Computed values

Formula	System	Theory	Remark	Result
α-cristobalite SiO2(101) with 4.9 F per nm²	etch step (*O)SiF3 + HF(g) → *OH + SiF4(g) (HF breaking the last Si-O back bond; once the site has reacted with 2 HF), 1.63 nm² cell	r2SCAN+rVV10	-	Si-F distance at the transition state (a bond that the reaction forms) 1.82 Å; O-H distance at the transition state (a bond that the reaction forms) 1.18 Å; F-H distance at the transition state (a bond that the reaction breaks) 1.21 Å; Si-O distance at the transition state (a bond that the reaction breaks) 1.77 Å; lower bound on the transition state's imaginary frequency 865 cm-1
mono-F-terminated Si(100)-(2×1) (one F bonded to each dimer atom)	etch step (*Ge)SiF3 + HF(g) → *GeH + SiF4(g) (HF breaking the last Si-Ge back bond; once the site has reacted with 2 F2; Ge in place of two of the site's Si neighbours), in-plane supercell area: 1.18 nm2	r2SCAN+rVV10	other bonds change too; the saddle covers only a later part of the step	Si-F distance at the transition state (a bond that the reaction forms) 1.81 Å; Ge-H distance at the transition state (a bond that the reaction forms) 1.77 Å; F-H distance at the transition state (a bond that the reaction breaks) 1.22 Å; Si-Ge distance at the transition state (a bond that the reaction breaks) 3.96 Å; lower bound on the transition state's imaginary frequency 668 cm-1